Ga (gallium) in Pa-3, #205 was studied in DFT (PBEsol) (remark: doubtful), where its average DOS within approximately ±0.2 eV of the Fermi level equals 0.371 states/eV per atom.

Nb3Ni4 in I4/mmm (on the lattice of Nb3Pt4) was studied in BLYP, where its computed band gap equals 0.00 eV.

La2AgAuO4 in P-1 (+2% uniaxial strain along [010], other dimensions held) was studied in SCAN, where its computed band gap equals 2.11 eV.

Within DFT (r2SCAN), LaKO2 in P63/mmc, #194 (fixed KYO2 cell) (remark: doubtful) is found to have a hole eff. mass (directional harmonic avg.) of 1.436 mₑ.

Ba2Cu2CoO2Se2 in I4/mmm was studied in DFT (r2SCAN) (remark: doubtful), where its ΔE_f equals -1.49 eV atom⁻¹.

FeCo2Ir2ZnGa2 in P4mm was studied in DFT (r2SCAN), where its cell volume per atom equals 12.6 Å3/atom.

Ag7Cu in Fm-3m, #225 was studied in EAM (force field) (remark: without LO-TO splitting), where its maximum zone-center phonon frequency (no LO-TO splitting) equals 179 1/cm.

SnAg2PbS4 in Imma, #74 was studied in DFT (r2SCAN), where its ΔE_f equals -0.34 eV atom⁻¹.

Within DFT (LDA), fluorite-type lead dioxide is found to have an average DOS within approximately ±0.2 eV of the Fermi level of 0.283 states/eV per atom and a ⟨v_F⟩ of 2.162 10⁵ m/s.

Within DFT (PBEsol), a sheet of PbSnSe2 is found to have a computed band gap of 1.31 eV.

Within r2SCAN-L, GaIr2W in P4/mmm, #123 is found to have a cell volume per atom of 14.6 Å3/atom.

Within DFT (LDA), η-Sn4Au in Ccce, #68 (under uniaxial strain of +3.6% in the [100] direction) is found to have an average DOS within approximately ±0.2 eV of the Fermi level of 0.470 states/eV per atom.

Within PET-OMat-S (machine-learned potential), Ir4NbMg3 in I4/mmm, #139 is found to have a Hill-averaged shear modulus G_H of 83.88 GPa, an isotropic Young's modulus in the Voigt–Reuss–Hill (VRH) scheme of 215.4 GPa, a max. Γ phonon freq. (computed cell) of 357.0 1/cm, an energy relative to the P4/mmm ordering of 22.80 meV atom⁻¹, a Poisson's ratio from the Hill-averaged bulk and shear moduli of 0.284 and a v_L (polycrystal) of 4.707 km/s.

ordered Pt5Al0.5Ga0.5As in I4/mmm, #139 was studied in hybrid DFT (HSE06), where its cell volume per atom equals 15.5 Å3/atom.

Ba4Al in I4/m was studied in DFT (PBEsol), where its wavenumber of the lowest-lying optical phonon at the Brillouin zone centre (negative if imaginary) equals 48.80 1/cm.

When AlFe2Cr (L21, Fm-3m) is measured, the saturation moment per atom is 0.417 μB (4.2 K). Within r2SCAN+SOC, AlFe2Cr in F-43m, #216 is found to have a net magnetic moment μ of 1.88 Bohr magnetons per atom.

Within HSE06+D3(BJ), ReTa3S6Se2 in Imm2, #44 (-1.5% equibiaxial strain in (010)) is found to have an average DOS within approximately ±0.4 eV of the Fermi level of 0.274 states/eV per atom.

SrCu2O2 in I41/amd (+2.25% uniaxial strain along [110]) was studied in rigid-ion Morse (force field) (remark: doubtful: it relaxed to a cell whose proportions differ from the given one's by over 8%), where its cell volume per atom equals 13.8 Å3/atom.

Within DFT (PBEsol), BAl6P6Sb in R3m, #160 is found to have a ΔE_f of -0.31 eV atom⁻¹.

Within DFT (LDA), Ca5Au4Ga in P4/mmm (on the lattice of Ca5Au4Mg) (remark: doubtful) is found to have an average DOS within approximately ±0.2 eV of the Fermi level of 0.728 states/eV per atom.

Within DFT (PBEsol), NiPt in Pmmn, #59 (remark: doubtful) is found to have a ⟨v_F⟩ of 2.535 10⁵ m/s.

Ni2AgIO6 in R3, #146 was studied in HISS (remark: not the ground state), where its largest on-site spin moment equals 1.801 μ_B.

WTa3B3 in R3m, #160 (under uniaxial strain of +2.25% in the [0001] direction) was studied in MACE-MPA-0 (machine-learned potential), where its cell volume per atom equals 12.9 Å3/atom.

Within TPSSh, Li4HF3 in Pm-3m, #221 (under uniaxial strain of -1.5% in the [111] direction) is found to have a computed band gap of 8.40 eV.

MoCa2O4 in Cmce, #64 (pressure: 8 GPa) was studied in DFT (PBEsol), where its optical constant k at λ = 589 nm equals 0.141, its 193 nm refractive index equals 2.024 and its optical constant k at λ = 193 nm equals 0.648.

ZrTi2Se5Te in P3m1, #156 (+1.5% equibiaxial strain in (0001)) was studied in DFT (LDA) (remark: doubtful: the average over energy may be far from the value at the Fermi level itself, and can even change the other way), where its average DOS within approximately ±0.2 eV of the Fermi level equals 0.281 states/eV per atom.

VS2 (vanadium disulfide) in P-6m2, #187 (fixed MoS2 cell) was studied in DFT (LDA), where its average DOS within approximately ±0.2 eV of the Fermi level equals 0.922 states/eV per atom, its DOS spin polarization near E_F equals -7.34 % and its largest on-site spin moment equals 0.227 μ_B.

ordered Mg0.5Cd0.5GeAs2 in P1, #1 was studied in DFT (PBEsol) (remark: doubtful: the gap is so narrow that the bands may be inverted), where its hole eff. mass (directional harmonic avg.) equals 0.051 mₑ.

Ru2PdSi2 in P4/mbm was studied in PET-OMat-S (machine-learned potential), where its B_0 equals 214 GPa.

Co2HfMg in Fm-3m, #225 was studied in DFT (PBEsol) (remark: without LO-TO splitting), where its maximum zone-center phonon frequency (no LO-TO splitting) equals 330 1/cm.

Si5Se5S in Cm (on the lattice of Ge5Se5S) was studied in DFT (LDA), where its computed band gap equals 0.00 eV.

Within HSE06+D3, CH4N2Te in Pnma, #62 is found to have a density ρ of 2.526 g/cm³, an average distance from each atom to its closest neighbor of 1.188 angstrom, an a of 8.219 angstrom, a lattice constant b of 9.114 angstrom, a c-axis length of 6.026 angstrom and a mean radius of the first coordination shell around the tellurium site of 2.096 angstrom.